{"formula": "α-cristobalite SiO2(101) with 4.9 single silanols per nm²", "case": "band of the O-H stretch of hydrogen-bonded OH bonded to Si (the higher in wavenumber of 2 such; one mode per cell) at the reacting site before the step Zr-O-H* + HfCl4 → Zr-O-HfCl3* + HCl (earlier: ZrCl4 binds at O-H and loses Cl as HCl, then H2O replaces the grafted group's Cl with OH, releasing HCl (three times)), 1.6 nm² cell", "xc": "rev-vdW-DF2", "remark": "not checked against measurements", "surface-normal component of the infrared intensity per cell [km/mol]": 350}
{"formula": "bare Ru(0001)", "case": "band of the Al-O stretch of O bonded to Al, C and Ru (one mode per cell) at the reacting site after the step AlMe2(OiPr) → AlMe(OiPr)* + Me*, 1.0 nm² cell", "xc": "PBEsol", "remark": "not checked against measurements; the product may have lower forms", "surface-normal component of the infrared intensity per cell [km/mol]": 2.6}
{"formula": "hydroxylated α-Al2O3(0001) (15.3 bridging OH/nm²)", "case": "band of the Si-O stretch of O bonded to two Al and Si (mixed with the bend of OH bonded to two Al; skeletal bend at Si bonded to three C and O; one mode per cell) at the reacting site before the step O-SiMe3* + AlMe3 → O-AlMe2* + SiMe4 (earlier: SiMe3(NMe2) binds at O-H and loses NMe2 as HNMe2), simulation cell of 1.4 nm²", "xc": "PBEsol", "remark": "not checked against measurements; rough, from few k-points", "IR intensity per cell summed over both in-plane directions [km/mol]": 68}
{"formula": "amorphous InGaZnO4 with 6.9 OH per nm²", "case": "band of the bend of OH bonded to Ga and In (the higher in wavenumber of 2 such; one mode per cell) at the reacting site before the step O-ZrCl3* + H2O → O-ZrCl2(OH)* + HCl (earlier: ZrCl4 binds at O-H and loses Cl as HCl), 1.2 nm² cell", "xc": "r2SCAN+rVV10", "remark": "not checked against measurements; one small patch, and a learned potential made the glass; other bonds also changed, which the equation doesn't show", "surface-normal component of the infrared intensity per cell [km/mol]": 7.9}
{"formula": "β-Si3N4(0001) (NH2: 6.0 nm⁻², NH: 6.0 nm⁻²)", "case": "band of the antisymmetric N-H stretch of NH2 bonded to Si (one mode per cell) at the reacting site before the step N-H* + N-Hf(NH2)3* → (N)2Hf(NH2)2* + NH3 (earlier: HfCl4 binds at N-H and loses Cl as HCl, then NH3 replaces the grafted group's Cl with NH2, releasing HCl (three times)), simulation cell of 1.5 nm²", "xc": "r2SCAN+rVV10", "remark": "not checked against measurements", "surface-normal component of the infrared intensity per cell [km/mol]": 0.4}
{"formula": "Si (001) (2×1 phase, H-capped elsewhere)", "case": "band of the Si-Si stretch of SiH3 bonded to Si (mixed with the motion of the slab's own bonds; one mode per cell) at the reacting site after the step SiH3CH3(g) → SiH3* + CH3* (at the two atoms of one dimer (bare Si and bare Si)), simulation cell of 2.4 nm²", "xc": "rev-vdW-DF2", "remark": "not checked against measurements; the product may have lower forms", "surface-normal component of the infrared intensity per cell [km/mol]": 0.3}
{"formula": "bare Ta(110)", "case": "band of the bend of CH bonded to two C and Ru (the 5th highest in wavenumber of 6 such; 2 modes per cell) at the reacting site after the step RuCp2 → Ru(C5H5)* + C5H5*, 1.2 nm² cell", "xc": "rev-vdW-DF2", "remark": "not checked against measurements; the product may have lower forms", "surface-normal component of the infrared intensity per cell [km/mol]": 0.2}
{"formula": "hydroxylated (-111) face of monoclinic-phase HfO2 with singly coordinated OH at 2.3 nm⁻² and bridging OH at 2.3 nm⁻²", "case": "band of the bend of OH bonded to Hf (one mode per cell) at the reacting site before the step O-H* + AlEt3 → O-AlEt2* + C2H6, simulation cell of 1.3 nm²", "xc": "PBEsol", "remark": "not checked against measurements", "surface-normal component of the infrared intensity per cell [km/mol]": 18}
{"formula": "clean Mo(110) surface", "case": "band of the umbrella of CH3 bonded to N (one mode per cell) at the reacting site after the step NMe2* → NMe* + CH3* (earlier: NMe2 is adsorbed alone), simulation cell of 1.1 nm²", "xc": "rev-vdW-DF2", "remark": "not checked against measurements; the product may have lower forms", "surface-normal component of the infrared intensity per cell [km/mol]": 2.3}
{"formula": "clean Al(111) surface", "case": "band of the antisymmetric Al-F stretch of F bonded to two Al (one mode per cell) at the reacting site after the step MoF6 → MoF5* + F*, simulation cell of 1.1 nm²", "xc": "r2SCAN+rVV10", "remark": "not checked against measurements; the product may have lower forms", "surface-normal component of the infrared intensity per cell [km/mol]": 2.3}
{"formula": "clean Rh(111) surface", "case": "band of the Rh-F stretch of F bonded to Mo and Rh (mixed with the skeletal bend at Mo bonded to five F and three Rh; 2 modes per cell) at the reacting site after the step MoF6 → MoF5* + F*, simulation cell of 1.0 nm²", "xc": "r2SCAN+rVV10", "remark": "not checked against measurements; the product may have lower forms", "surface-normal component of the infrared intensity per cell [km/mol]": 13}
{"formula": "clean Ir(111) surface", "case": "band of the antisymmetric deformation of CH3 bonded to N (mixed with the umbrella of CH3 bonded to N; the lower in wavenumber of 2 such; one mode per cell) at the reacting site after the step Hf(NMe2)4 → Hf(NMe2)3* + NMe2*, simulation cell of 1.0 nm²", "xc": "PBEsol", "remark": "not checked against measurements; the product may have lower forms", "surface-normal component of the infrared intensity per cell [km/mol]": 0.0}